DFT results

beta-AgBiSe2 | r²SCAN | electronic dielectric constant: 18.7 | ionic contribution to the dielectric constant: 64.9 | refr. index: 4.32 | birefringence Δn: 0.490 | optical reflectivity at photon energies below E_g: 0.390 | electronic polarizability: 20.3 Å³ per formula unit
Li2PdF6 in No. 136 | r²SCAN | electronic dielectric constant: 2.79 | ionic contribution to the dielectric constant: 3.39 | refr. index: 1.67 | birefringence Δn: 0.077 | optical reflectivity at photon energies below E_g: 0.063 | electronic polarizability: 8.55 Å³ per formula unit
tetragonal TlInTe2 in No. 140 | r2SCAN and r2SCAN+rVV10 | electronic dielectric constant: 11.2 | ionic contribution to the dielectric constant: 18.9 | refr. index: 3.35 | birefringence Δn: 0.189 | optical reflectivity at photon energies below E_g: 0.292 | electronic polarizability: 24.2 Å³ per formula unit
1T-ZrSe2 | HSE06 | electronic dielectric constant: 9.54 | refr. index: 3.09 | birefringence Δn: 0.901 | optical reflectivity at photon energies below E_g: 0.261 | electronic polarizability: 13.6 Å³ per formula unit
HgB4O7 in No. 31 | r²SCAN | electronic dielectric constant: 3.98 | ionic contribution to the dielectric constant: 9.15 | refr. index: 1.99 | birefringence Δn: 0.023 | optical reflectivity at photon energies below E_g: 0.110 | electronic polarizability: 11.7 Å³ per formula unit
Na2LiAlF6 in No. 14 | HSE06 | electronic dielectric constant: 1.87 | refr. index: 1.37 | birefringence Δn: 0.001 | optical reflectivity at photon energies below E_g: 0.024 | electronic polarizability: 5.57 Å³ per formula unit
SrCuAs2O7 in No. 14 | r2SCAN and HSE06 | electronic dielectric constant: 3.08 | ionic contribution to the dielectric constant: 4.94 | refr. index: 1.76 | birefringence Δn: 0.064 | optical reflectivity at photon energies below E_g: 0.075 | electronic polarizability: 14.6 Å³ per formula unit
FeTi2O2(PO4)2 in No. 14 | HSE06 | electronic dielectric constant: 3.69 | refr. index: 1.92 | birefringence Δn: 0.142 | optical reflectivity at photon energies below E_g: 0.099 | electronic polarizability: 19.8 Å³ per formula unit
SrGeS3 in No. 12 | r2SCAN and r2SCAN+rVV10 | electronic dielectric constant: 5.08 | ionic contribution to the dielectric constant: 5.97 | refr. index: 2.25 | birefringence Δn: 0.198 | optical reflectivity at photon energies below E_g: 0.149 | electronic polarizability: 16.5 Å³ per formula unit
GeVF5 in No. 15 | r2SCAN+U and HSE06 | electronic dielectric constant: 2.67 | refr. index: 1.63 | birefringence Δn: 0.114 | optical reflectivity at photon energies below E_g: 0.058 | electronic polarizability: 8.42 Å³ per formula unit | highest longitudinal-optic (LO) polar mode frequency: 669 1/cm
CsMnSb in No. 129 | HSE06 | electronic dielectric constant: 7.36 | refr. index: 2.71 | birefringence Δn: 0.471 | optical reflectivity at photon energies below E_g: 0.213 | electronic polarizability: 16.2 Å³ per formula unit
Zn2MnV3O8 in C2/m | HSE06 | electronic dielectric constant: 4.65 | refr. index: 2.16 | birefringence Δn: 0.116 | optical reflectivity at photon energies below E_g: 0.134 | electronic polarizability: 19.6 Å³ per formula unit